An O atom (bonded to 2 In and 1 Ga; to 2 In, 1 Ga and 1 Zn without the defect; 2.88 Å from the defect) at an O vacancy holding two H (charge +2; as one H on metal and a hydroxyl; the missing O was bonded to 2 In and 1 Ga; nearest metals Ga at 1.9 Å, In at 2.0 Å, In at 2.3 Å, Ga at 3.3 Å and Zn at 3.6 Å) in a-InGaZnO4 cooled at a rate of 3 × 10¹² K/s was studied in LAK on r²SCAN geometries (remark: such values missed their lab check; a learned potential made the glass), where its ¹⁷O NMR quadrupolar coupling parameter C_Q equals 3.35 MHz.
An O atom (bonded to 3 In; 2.60 Å from the defect) at an O vacancy holding two H (charge 0; as two H on metals; the missing O was bonded to 3 In; nearest metals In at 2.0 Å, In at 2.2 Å, In at 2.3 Å, Ga at 3.0 Å and Zn at 3.1 Å) in a-InGaZnO (In:Ga:Zn = 4:2:3) was studied in HSE06 on r²SCAN geometries (remark: such values missed their lab check; a learned potential made the glass), where its ¹⁷O NMR quadrupolar coupling parameter C_Q equals 5.71 MHz.
An O atom (bonded to 1 Ga and 3 Zn; 3.46 Å from the defect) at an O vacancy holding one H (charge -1; as H on metal; the missing O was bonded to 4 Zn; nearest metals Zn at 1.5 Å, Zn at 1.7 Å, In at 2.1 Å, Zn at 2.7 Å and Zn at 3.3 Å) in amorphous In-Ga-Zn oxide (In:Ga:Zn = 1:1:4) was studied in r²SCAN (remark: such values missed their lab check; a learned potential made the glass; it may ionize in a larger cell; metals trap two of the electrons, and in HSE06 such forms are almost never as stable as charge +1), where its ¹⁷O NMR quadrupolar coupling parameter C_Q equals 2.21 MHz and its quadrupolar asymmetry parameter ηQ equals 0.62.
An O atom (bonded to 3 In and 1 Zn; 4.00 Å from the defect) at interstitial H (charge +1; as a hydroxyl; nearest metals Zn at 2.4 Å, Ga at 2.5 Å, In at 2.6 Å, In at 2.7 Å and In at 2.7 Å) in amorphous In-Ga-Zn oxide (In:Ga:Zn = 2:1:1) was studied in r²SCAN (remark: such values missed their lab check; a learned potential made the glass), where its ¹⁷O NMR quadrupolar coupling parameter C_Q equals 1.93 MHz and its quadrupolar asymmetry parameter ηQ equals 0.87.
An O atom (bonded to 3 Ga at 1.85 to 2.01 Å) (the lower in coupling of 2 such) in a-Ga2O3 (defect-free, quenched sample 2) was studied in LAK on r²SCAN geometries (remark: such values missed their lab check; a learned potential made the glass; the sign means little, as η is near 1), where its ¹⁷O NMR quadrupolar coupling parameter C_Q equals 3.63 MHz.
An O atom (bonded to 2 In, 1 Ga and 1 Zn at 1.97 to 2.25 Å) in a-InGaZnO (In:Ga:Zn = 3:1:2) (defect-free, quenched sample 5) was studied in LAK on r²SCAN geometries (remark: such values missed their lab check; a learned potential made the glass), where its ¹⁷O NMR quadrupolar coupling parameter C_Q equals 2.08 MHz.
Within LAK on r²SCAN geometries, an O atom (bonded to 2 In, 1 Ga and 1 Zn; 3.44 Å from the defect) at an O vacancy holding two H (charge 0; as two H on metals; the missing O was bonded to 2 In and 2 Zn; nearest metals In at 2.2 Å, In at 2.2 Å, Zn at 2.6 Å, Zn at 3.1 Å and In at 3.7 Å) in a-InGaZnO (In:Ga:Zn = 2:1:2) (remark: such values missed their lab check; a learned potential made the glass) is found to have a ¹⁷O NMR quadrupolar coupling parameter C_Q of 0.94 MHz.
Within r²SCAN, an O atom (bonded to 2 Ga and 1 Zn at 1.81 to 1.88 Å) in amorphous In-Ga-Zn oxide (In:Ga:Zn = 1:4:1) (defect-free, quenched sample 1) (remark: such values missed their lab check; a learned potential made the glass) is found to have a ¹⁷O NMR quadrupolar coupling parameter C_Q of 4.84 MHz and a quadrupolar asymmetry parameter ηQ of 0.59.
An O atom (bonded to 1 In and 3 Zn; 3.34 Å from the defect) at an O vacancy holding two H (charge +2; as one H on metal and a hydroxyl; the missing O was bonded to 2 In and 2 Zn; nearest metals Zn at 2.0 Å, In at 2.1 Å, In at 2.6 Å, Zn at 3.0 Å and Zn at 3.0 Å) in amorphous In-Zn oxide (In:Zn = 1:2) was studied in LAK on r²SCAN geometries (remark: such values missed their lab check; a learned potential made the glass), where its ¹⁷O NMR quadrupolar coupling parameter C_Q equals -2.67 MHz.
Within r²SCAN with semicore states, an O atom (bonded to 1 In, 1 Ga and 2 Zn at 1.84 to 2.15 Å) in a-InGaZnO (In:Ga:Zn = 3:1:1) (defect-free, quenched sample 2) (remark: such values missed their lab check; a learned potential made the glass; the sign means little, as η is near 1) is found to have a ¹⁷O NMR quadrupolar coupling parameter C_Q of -2.56 MHz.
Within LAK on r²SCAN geometries, an O atom (bonded to 2 In and 1 Ga at 1.87 to 2.12 Å) in amorphous In-Ga-Zn oxide (In:Ga:Zn = 4:1:1) (defect-free, quenched sample 3) (remark: such values missed their lab check; a learned potential made the glass) is found to have a ¹⁷O NMR quadrupolar coupling parameter C_Q of 5.04 MHz.
An O atom (bonded to 1 In and 2 Ga at 1.82 to 2.04 Å) in amorphous In-Ga-O with In:Ga = 1:2 (defect-free, quenched sample 2) was studied in r²SCAN with semicore states (remark: such values missed their lab check; a learned potential made the glass), where its ¹⁷O NMR quadrupolar coupling parameter C_Q equals 5.46 MHz.
Within r²SCAN, an O atom (bonded to 2 Ga and 1 Zn; 3.68 Å from the defect) at an O vacancy holding one H (charge +1; as H on metal; the missing O was bonded to 2 Ga and 1 Zn; nearest metals Ga at 1.8 Å, Zn at 2.0 Å, Ga at 2.5 Å, Zn at 3.1 Å and Ga at 3.3 Å) in amorphous Ga-Zn-O with Ga:Zn = 2:1 (remark: such values missed their lab check; a learned potential made the glass) is found to have a ¹⁷O NMR quadrupolar coupling parameter C_Q of 5.01 MHz and a quadrupolar asymmetry parameter ηQ of 0.85.
Within r²SCAN, an O atom (bonded to 1 Ga and 3 Zn at 1.91 to 2.03 Å) in amorphous Ga-Zn-O with Ga:Zn = 1:5 (defect-free, quenched sample 1) (remark: such values missed their lab check; a learned potential made the glass) is found to have a ¹⁷O NMR quadrupolar coupling parameter C_Q of -1.81 MHz and a quadrupolar asymmetry parameter ηQ of 0.57.
Within HSE06 on r²SCAN geometries, an O atom (bonded to 2 In, 1 Ga and 1 Zn at 1.92 to 2.22 Å) in amorphous In-Ga-Zn oxide (In:Ga:Zn = 1:2:1) (defect-free, quenched sample 3) (remark: such values missed their lab check; a learned potential made the glass) is found to have a ¹⁷O NMR quadrupolar coupling parameter C_Q of 1.39 MHz.
An O atom (bonded to 2 In, 1 Ga and 1 Zn; 3.32 Å from the defect) at an O vacancy holding two H (charge +2; as one H on metal and a hydroxyl; the missing O was bonded to 3 In and 1 Zn; nearest metals In at 2.1 Å, In at 2.1 Å, In at 2.6 Å, Zn at 2.7 Å and In at 3.6 Å) in a-InGaZnO (In:Ga:Zn = 5:1:3) was studied in r²SCAN (remark: such values missed their lab check; a learned potential made the glass; includes a lasting rearrangement of the glass), where its ¹⁷O NMR quadrupolar coupling parameter C_Q equals 1.38 MHz and its quadrupolar asymmetry parameter ηQ equals 0.42.
An O atom (bonded to 2 In and 2 Zn; 2.94 Å from the defect) at interstitial H (charge -1; as a hydroxyl; nearest metals Zn at 2.7 Å, In at 2.7 Å, In at 2.8 Å, Zn at 2.8 Å and In at 3.0 Å) in amorphous In-Zn-O with In:Zn = 1:1 was studied in HSE06 on r²SCAN geometries (remark: such values missed their lab check; a learned potential made the glass; it may ionize in a larger cell; metals trap two of the electrons, and in HSE06 such forms are almost never as stable as charge +1; includes a lasting rearrangement of the glass), where its ¹⁷O NMR quadrupolar coupling parameter C_Q equals -3.37 MHz.
Within LAK on r²SCAN geometries, an O atom (bonded to 4 In at 2.00 to 2.62 Å) in a-InGaZnO (In:Ga:Zn = 2:2:1) (defect-free, quenched sample 4) (remark: such values missed their lab check; a learned potential made the glass) is found to have a ¹⁷O NMR quadrupolar coupling parameter C_Q of 4.04 MHz.
Within HSE06 on r²SCAN geometries, an O atom (bonded to 1 In, 2 Ga and 1 Zn; 3.96 Å from the defect) at an O vacancy holding one H (charge +1; as H on metal; the missing O was bonded to 1 Ga and 3 Zn; nearest metals Ga at 1.7 Å, Zn at 2.1 Å, Zn at 2.1 Å, Zn at 2.3 Å and Ga at 3.0 Å) in amorphous In-Ga-Zn oxide (In:Ga:Zn = 1:3:2) (remark: such values missed their lab check; a learned potential made the glass) is found to have a ¹⁷O NMR quadrupolar coupling parameter C_Q of 4.17 MHz.
Within r²SCAN, an O atom (bonded to 3 In and 1 Zn; 2.59 Å from the defect) at interstitial H (charge -1; as H on metal; nearest metals In at 2.0 Å, In at 2.0 Å, In at 2.5 Å, In at 3.0 Å and Zn at 3.1 Å) in a-InGaZnO (In:Ga:Zn = 10:1:1) (remark: such values missed their lab check; a learned potential made the glass; usually not the lowest form at this charge) is found to have a ¹⁷O NMR quadrupolar coupling parameter C_Q of -2.65 MHz and a quadrupolar asymmetry parameter ηQ of 0.53.
An O atom (bonded to 1 In and 3 Zn; 3.40 Å from the defect) at an O vacancy (charge +2; the missing O was bonded to 2 In and 2 Zn; nearest metals In at 2.1 Å, Zn at 2.6 Å, Zn at 2.6 Å, In at 2.7 Å and Zn at 3.2 Å) in amorphous In-Zn oxide (In:Zn = 1:3) was studied in HSE06 on r²SCAN geometries (remark: such values missed their lab check; a learned potential made the glass; includes a lasting rearrangement of the glass), where its ¹⁷O NMR quadrupolar coupling parameter C_Q equals -2.61 MHz.
An O atom (bonded to 2 In and 2 Zn; 2.71 Å from the defect) at an O vacancy (charge 0; the missing O was bonded to 4 Zn; nearest metals Zn at 1.7 Å, Zn at 1.9 Å, Zn at 2.1 Å, Zn at 2.8 Å and Zn at 2.9 Å) in amorphous In-Zn-O with In:Zn = 1:5 was studied in r²SCAN (remark: such values missed their lab check; a learned potential made the glass; it may ionize in a larger cell), where its ¹⁷O NMR quadrupolar coupling parameter C_Q equals 3.33 MHz and its quadrupolar asymmetry parameter ηQ equals 0.57.
An O atom (bonded to 1 In and 3 Zn; to 4 Zn without the defect; 2.20 Å from the defect) at an O vacancy (charge +2; the missing O was bonded to 2 In and 2 Zn; nearest metals Zn at 2.1 Å, In at 2.1 Å, In at 2.5 Å, Zn at 2.7 Å and Zn at 3.3 Å) in a-InGaZnO (In:Ga:Zn = 1:1:2) was studied in HSE06 on r²SCAN geometries (remark: such values missed their lab check; a learned potential made the glass), where its ¹⁷O NMR quadrupolar coupling parameter C_Q equals 4.28 MHz.
Within HSE06 on r²SCAN geometries, an O atom (bonded to 3 In and 1 Zn; 2.50 Å from the defect) at an O vacancy holding two H (charge 0; as two H on metals; the missing O was bonded to 1 In and 3 Zn; nearest metals Zn at 1.9 Å, Zn at 1.9 Å, In at 2.1 Å, Zn at 2.2 Å and In at 3.6 Å) in a-InGaZnO (In:Ga:Zn = 5:1:6) (remark: such values missed their lab check; a learned potential made the glass) is found to have a ¹⁷O NMR quadrupolar coupling parameter C_Q of -2.62 MHz.